zirconium dioxide (space group #14), baddeleyite cell with a < b < c and β = 99°, tensile strain along [010] under uniaxial-stress conditions by HSE06 on r²SCAN geometries (remark: the same calculation in r2SCAN missed its lab check; the functionals may not fail in the same way) => ideal tensile strength (estimated at r2SCAN's peak strain) 24.2 GPa
ruthenium metal (space group #194), ordered alloy formed by replacing 1 out of every 16 Ru atoms with Pd, Ru15Pd (P-6m2), uncharged cell, stretched in the [0001] direction with all other strains free to relax by RPBE (remark: not checked against measurements; earlier instabilities weren't tested; the pure host has one before its peak) => ideal tensile strength (first peak of the true stress) 32.0 GPa, engineering tensile strain at the peak stress 12.5 %, change in the ideal tensile strength from the pure host's -19.8 %